{"compound": "cyclo-C(CHCH2)CHCHCHCHCH_ads at the Mo(111) surface", "method": "rev-vdW-DF2", "remark": "this method missed its lab check on binding energies", "Gibbs adsorption energy within the harmonic approximation at 200 °C and 10 Pa [eV]": -1.81, "Gibbs adsorption energy within the harmonic approximation at 300 °C and 10 Pa [eV]": -1.50, "Gibbs adsorption energy within the harmonic approximation at 400 °C and 10 Pa [eV]": -1.20}
{"compound": "MeCpH adsorbed on Ir(111)", "system": "MeCpH: 1-methylcyclopentadiene", "method": "RPBE//rev-vdW-DF2", "remark": "the same calculation in rev-vdW-DF2 missed its lab check on binding energies", "Gibbs adsorption energy within the harmonic approximation at 200 °C and 10 Pa [eV]": 0.69, "Gibbs adsorption energy within the harmonic approximation at 300 °C and 10 Pa [eV]": 1.00, "Gibbs adsorption energy within the harmonic approximation at 400 °C and 10 Pa [eV]": 1.30}
{"compound": "CH3C(CH3)C(CH3)CH3 adsorbed on Ru(0001)", "method": "r2SCAN+rVV10//rev-vdW-DF2", "remark": "the same calculation in rev-vdW-DF2 missed its lab check on binding energies", "Gibbs adsorption energy within the harmonic approximation at 200 °C and 10 Pa [eV]": -0.22, "Gibbs adsorption energy within the harmonic approximation at 300 °C and 10 Pa [eV]": 0.07, "Gibbs adsorption energy within the harmonic approximation at 400 °C and 10 Pa [eV]": 0.37}
{"compound": "SiCl3CH3 on Si-terminated hexagonal MoSi2(10-11)", "method": "rev-vdW-DF2", "remark": "this method missed its lab check on binding energies", "Gibbs adsorption energy within the harmonic approximation at 200 °C and 10 Pa [eV]": 0.74, "Gibbs adsorption energy within the harmonic approximation at 300 °C and 10 Pa [eV]": 0.98, "Gibbs adsorption energy within the harmonic approximation at 400 °C and 10 Pa [eV]": 1.21}
{"compound": "H2O on the Si-terminated (111) surface of C54-phase TiSi2", "method": "r2SCAN+rVV10//rev-vdW-DF2", "remark": "the same calculation in rev-vdW-DF2 missed its lab check on binding energies", "Gibbs adsorption energy within the harmonic approximation at 200 °C and 10 Pa [eV]": 0.67, "Gibbs adsorption energy within the harmonic approximation at 300 °C and 10 Pa [eV]": 0.88, "Gibbs adsorption energy within the harmonic approximation at 400 °C and 10 Pa [eV]": 1.09}
{"compound": "Rh(111) with adsorbed CH3C(CH2)CH3", "method": "r2SCAN+rVV10//rev-vdW-DF2", "remark": "the same calculation in rev-vdW-DF2 missed its lab check on binding energies; the slab's lower magnetic state isn't used", "Gibbs adsorption energy within the harmonic approximation at 200 °C and 10 Pa [eV]": -0.38, "Gibbs adsorption energy within the harmonic approximation at 300 °C and 10 Pa [eV]": -0.11, "Gibbs adsorption energy within the harmonic approximation at 400 °C and 10 Pa [eV]": 0.15}